| Formula | Case | Theory | Remark | O 1s binding energy shift without final-state effects, relative to the O average in the defect-free film [eV] | Initial-state contribution to the O 1s binding energy shift, referenced to the same atom with no defect present [eV] |
|---|---|---|---|---|---|
| a-InGaZnO4 | O atom (bonded to 1 In, 1 Ga and 1 Zn; 3.93 Å from the defect) at an O vacancy (charge +2; the missing O was bonded to 1 In and 2 Ga; nearest metals In at 2.1 Å, Ga at 2.6 Å, Ga at 2.7 Å, Ga at 2.8 Å and Zn at 3.0 Å) | r2SCAN meta-GGA | not checked against measurements; a learned potential made the glass; includes a lasting rearrangement of the glass; without the cell's charged background, about 0.2 eV higher per unit of positive charge; with the core hole its sign may differ | -0.18 | 0.07 |